[r²SCAN+rVV10] a-Si3N4 with an areal density of 4.3 per nm² for NH2 and 4.3 per nm² for NH, reaction Ru(tmm)(CO)3 → Ru(tmm)(CO)2* + CO (Ru(tmm)(CO)3 = tricarbonyl(trimethylenemethane)ruthenium) at a full inhibitor layer of benzoic acid (bound by PhCOOH + NH2* → C7H5O2* + NH3; 4.3 per nm²), 1.16 nm² periodic slab model (remark: not checked against measurements; from a constrained structure, not a true saddle; its edge-sharing tetrahedra may be unusually reactive; one patch of a glass that a learned potential made; the slab has a lower form): apparent barrier (transition state vs. separated reactants) = 4.57 eV, barrier height measured from the adsorbed state = 5.06 eV, inhibitor-induced shift in transition-state energy (inhibited minus uninhibited surface, each at its best site) = 3.65 eV
[r²SCAN+rVV10] bare ruthenium(0001), reaction [C5H14NSi]* + Ru(dmpd)2 → dmpd* + [C5H14NSi]Ru(dmpd)* (Ru(dmpd)2 = bis(2,4-dimethylpentadienyl)ruthenium) at a full inhibitor layer of (dimethylamino)trimethylsilane (bound by SiMe3(NMe2) → SiC5H14N* + ½ H2; 1.9 per nm²), 1.57 nm² periodic slab model (remark: not checked against measurements; from a constrained structure, not a true saddle): apparent barrier (transition state vs. separated reactants) = 3.23 eV, barrier height measured from the adsorbed state = 3.56 eV
[optB88-vdW//r²SCAN+rVV10] amorphous HfO2 with 6.7×10¹⁴ OH/cm², reaction Ru(tmm)(CO)3 → Ru(tmm)(CO)2* + CO (Ru(tmm)(CO)3 = tricarbonyl(trimethylenemethane)ruthenium) at a full inhibitor layer of butanethiol (bound by BuSH + OH* → C4H9S* + H2O; 3.3 per nm²), 1.19 nm² periodic slab model (remark: not checked against measurements; a structure isn't fully relaxed; from a constrained structure, not a true saddle; one patch of a glass that a learned potential made): apparent barrier (transition state vs. separated reactants) = 2.93 eV, barrier height measured from the adsorbed state = 3.76 eV, inhibitor-induced shift in transition-state energy (inhibited minus uninhibited surface, each at its best site) = 2.35 eV
[ωB97M-V//r²SCAN+rVV10] amorphous SiO2 with 4.1 OH per nm², reaction O-H* + HfI4 → O-HfI3* + HI at a full inhibitor layer of butylphosphonic acid (bound by BuPO3H2 + OH* → PC4H10O3* + H2O; 3.4 per nm²), 1.45 nm² cell (remark: not checked against measurements; an unconfirmed saddle; one patch of a glass that a learned potential made; the slab has a lower form): apparent barrier (transition state vs. separated reactants) = 0.67 eV, barrier height measured from the adsorbed state = 2.80 eV, inhibitor-induced shift in transition-state energy (inhibited minus uninhibited surface, each at its best site) = 1.49 eV
[optB88-vdW//r²SCAN+rVV10] bare W(110), reaction AcOH → OAc* + H* (by O-H scission; AcOH = acetic acid), 1.13 nm² cell (remark: r2SCAN+rVV10 missed its lab check on barriers): apparent barrier (transition state vs. separated reactants) = -0.97 eV
[HSE06-D3(BJ)//r²SCAN+rVV10] H-terminated Si(111) (one H per surface Si atom), etch step (*Si)3SiH + I(g) → (*Si)3Si• + HI(g) (I• taking H), lateral cell size: 1.15 nm² (remark: this method missed its lab check on barriers; semilocal DFT tends to lower or remove radicals' barriers; the saddle may be that of another motion; without the halogen atom's spin-orbit coupling): E(TS) − E(separated reactants) = -0.23 eV
[optB88-vdW//r²SCAN+rVV10] TiN(111) + 1 ML O (next-layer N sites) + 1/3 ML H (on O), reaction O-H* + MoO2Br2 → O-MoO2Br* + HBr, 0.93 nm² periodic slab model (remark: r2SCAN+rVV10 missed its lab check on barriers; the path was followed in a higher electronic state): apparent barrier (transition state vs. separated reactants) = -0.26 eV
[ωB97M-V//r²SCAN+rVV10] hydroxylated m-ZrO2(-111), bridging OH coverage 4.5 nm⁻², reaction O-H* + HfCl4 → O-HfCl3* + HCl at a full inhibitor layer of butanal (bound by butanal + H* → C4H9O*; 3.0 per nm²), less one molecule per cell,, 1.33 nm² periodic slab model (remark: not checked against measurements; from a constrained structure, not a true saddle; the true top may be higher): apparent barrier (transition state vs. separated reactants) = -2.78 eV, barrier height measured from the adsorbed state = 0.50 eV, inhibitor-induced shift in transition-state energy (inhibited minus uninhibited surface, each at its best site) = -0.37 eV
[optB88-vdW//r²SCAN+rVV10] bare platinum(111), reaction Hf(NMe2)4 → C8H23HfN4* + H* (by C-H scission; Hf(NMe2)4 = tetrakis(dimethylamido)hafnium) at a full inhibitor layer of acetylacetone (enol) (bound by Hacac → C5H7O2* + ½ H2; 2.4 per nm²), 1.67 nm² periodic slab model (remark: not checked against measurements): apparent barrier (transition state vs. separated reactants) = -0.46 eV, barrier height measured from the adsorbed state = 0.56 eV, inhibitor-induced shift in transition-state energy (inhibited minus uninhibited surface, each at its best site) = 2.45 eV, energy of the adsorbed products relative to the separated reactants = -1.12 eV
[r²SCAN+rVV10] amorphous TiO2 with 4.1 OH per nm², reaction O-H* + MoO2Cl2 → O-MoO2Cl* + HCl at a full inhibitor layer of trimethoxy(propyl)silane (bound by Si(nPr)(OMe)3 + H* → SiC5H13O2* + CH4O; 2.0 per nm²), 1.46 nm² cell (remark: not checked against measurements; from a constrained structure, not a true saddle; one patch of a glass that a learned potential made; the products lie above the transition state): apparent barrier (transition state vs. separated reactants) = -0.66 eV, inhibitor-induced shift in transition-state energy (inhibited minus uninhibited surface, each at its best site) = 0.21 eV
[rev-vdW-DF2//r²SCAN+rVV10] bare copper(111), reaction AlMe2(OiPr) → AlMe(OiPr)* + Me* (AlMe2(OiPr) = isopropoxodimethylaluminium) at a full inhibitor layer of acetic acid (bound by AcOH → C2H3O2* + ½ H2; 6.7 per nm²), less one molecule per cell,, 1.48 nm² periodic slab model (remark: not checked against measurements; an unconfirmed saddle; the inhibitors move aside, over an unknown barrier): apparent barrier (transition state vs. separated reactants) = 0.07 eV, barrier height measured from the adsorbed state = 1.04 eV, inhibitor-induced shift in transition-state energy (inhibited minus uninhibited surface, each at its best site) = 0.81 eV
[r²SCAN+rVV10] amorphous Al2O3 with 7.2×10¹⁴ OH/cm², reaction [C6H5N]H* + Mo(NMe2)4 → [C6H5N]Mo(NMe2)3* + HNMe2 (Mo(NMe2)4 = tetrakis(dimethylamido)molybdenum) at a full inhibitor layer of aniline (bound by aniline + OH* → C6H6N* + H2O; 4.5 per nm²), 1.11 nm² periodic slab model (remark: not checked against measurements; from a constrained structure, not a true saddle; one patch of a glass that a learned potential made; the slab has a lower form): apparent barrier (transition state vs. separated reactants) = 5.35 eV, barrier height measured from the adsorbed state = 6.01 eV
[r²SCAN on r²SCAN+rVV10 geometries] organosilicate glass (SiCOH) with one methyl group to three Si (modelled as Si30C10O55H30), reaction Si-CH3 + HF → Si-F + CH4 of one molecule with one Si-CH3 bond, lowest found in a search over such bonds (remark: barely checked against measurements; the glass is a bond-switching model; probably about 0.2 eV too low, to judge by coupled cluster on molecules): energy of the activated complex relative to the free gas and the bare glass = 1.34 eV
[r²SCAN on r²SCAN+rVV10 geometries] glassy Hf2Si2O5N2, reaction Si-N + H2O → Si-OH + H-N of one molecule with one Si-N bond, at one 1.69 Å bond picked as typical, with the attacked Si bonded to 3 O and 1 N, and the leaving N to 2 Si and 1 Hf at angles of 121° and 139° to the bond (remark: barely checked against measurements; a learned potential made the glass; probably about 0.2 eV too low, to judge by coupled cluster on molecules; the search is unsure in glasses with a metal; the attacked bond doesn't fully break): energy of the activated complex relative to the free gas and the bare glass = 2.29 eV